Computed values

We ran ωB97M-V//r²SCAN+rVV10 on the etch step (*Ge)2(*GeH)Ge(SH) + HCl(g) → (*Ge)(*GeH)GeCl(SH) + *GeH (HCl breaking the Ge-Ge back bond) on Ge(100)-(2×1) bearing one H and one SH per dimer, with the SH groups lined up along one side of the row (initial-state site: d(Ge–S) = 2.26 Å, d(Ge–Ge) = 2.45, 2.46, 2.50 Å, cell area 1.28 nm²) (remark: r2SCAN+rVV10 missed its lab check on barriers; a lower path may exist) and found that its forward activation barrier starting from the adsorbed reactant is 1.47 eV, its saddle-point energy relative to the separated reactants is 1.24 eV, its reverse reaction barrier is 0.82 eV and its overall barrier (largest rise from any state to a later one) is 1.47 eV.
We ran rev-vdW-DF2//r²SCAN+rVV10 on the etch step (*O)2SiF2 + HF(g) → (*O)SiF3 + *OH (HF breaking the Si-O back bond, with a neighbouring group of the surface as the proton's relay; once the site has reacted with 1 HF) on α-quartz SiO2(10-10) with 7.6 vicinal silanols per nm² (1.31 nm² cell) (remark: r2SCAN+rVV10 missed its lab check on barriers) and found that its E(TS) − E(adsorbed reactants) is 1.28 eV, its saddle-point energy relative to the separated-reactant asymptote is 0.56 eV and its E_a,rev is 0.99 eV.